First-principles data

1. hydroxylated α-cristobalite SiO$_2$(101) (single silanols, 4.9 OH/nm²), band of the Si-O stretch of OH bonded to Si (mixed with the bend of OH bonded to Si; motion of the slab's own bonds; the lower in wavenumber of 2 such; one mode per cell) at the reacting site after the step O-H* + MoOCl4 → O-MoOCl3* + HCl, 1.6 nm² cell: rev-vdW-DF2 (remark: not checked against measurements; the product may have lower forms; less sure, as it couples to atoms that were held) infrared intensity (per cell, field normal to the surface) 18 km/mol
2. (010)-oriented monoclinic ZrO$_2$ between two (001)-oriented TiN electrodes with O added at an areal density of 5.5 nm⁻², O atom (bonded to 1 Ti at 1.91 Å and 2 Zr at 2.07 to 2.14 Å; bonded to the added Ti; 4.3 Å into the monoclinic ZrO2(010) from the electrode's outer plane) at Ti on Zr's site (3.0 Å into the monoclinic ZrO2(010) from the electrode's outer plane) in a stack: DFT (r2SCAN) (remark: one small model of the interface) Bader charge of O (ground state) -1.25 e, gain of electrons on the atom with a core hole (in the bands within about 1 eV of the Fermi level) 0.00
3. amorphous multicomponent oxide with In, Ga and Zn cations in a mole ratio of 10:1:1, O atom (bonded to 3 In; 3.52 Å from the defect) at an O vacancy (charge 0; the missing O was bonded to 3 In; nearest metals In at 1.9 Å, In at 2.0 Å, In at 2.3 Å, In at 3.5 Å and In at 3.8 Å): HSE06 on r²SCAN geometries (remark: such values missed their lab check; a learned potential made the glass; it may ionize in a larger cell) quadrupole coupling C_Q of ¹⁷O 5.57 MHz
4. silicon, Ca at a substitutional site (Ca$_\text{Si}$), charge +1, 1 unpaired electron, Ca relaxed off the site, no free-carrier scattering, 1e20 defects/cm³: r²SCAN + T-matrix and Boltzmann transport (remark: this method missed its lab check on dopants that give free carriers; leaves out scattering by the defect's spin or reorientation; rough, as its spin state depends on the k-points; rough, as an atom is too loosely held to be harmonic; its structure depends on the supercell's size) mean phonon-defect scattering rate (1 THz) 41 ns⁻¹, mean phonon-defect scattering rate (1.5 THz) 60 ns⁻¹, mean phonon-defect scattering rate (2 THz) 22 ns⁻¹, mean phonon-defect scattering rate (3 THz) 94 ns⁻¹, mean phonon-defect scattering rate (4 THz) 190 ns⁻¹, mean phonon-defect scattering rate (6 THz) 180 ns⁻¹